| Compound | Case | Theory | Lowest Wiberg bond index (WBI) among the Ti–carboxyl O bonds | Highest Ti–O(carboxyl) Wiberg bond order | Ti–oxo bond order (Wiberg) | Lowest Ti–OH WBI | Ti–OH Wiberg bond order (highest value) |
|---|---|---|---|---|---|---|---|
| [TiO(C<sub>3</sub>H<sub>2</sub>O<sub>4</sub>)(OH)<sub>2</sub>]²⁻(aq) | distorted square pyramidal, singlet, ligand bound by 2 carboxyl O; ligand, in any protonation state: malonate | ωB97M-V/SMD//B3LYP-D4 with no outer waters | 0.38 | 0.41 | 1.76 | 0.68 | 0.75 |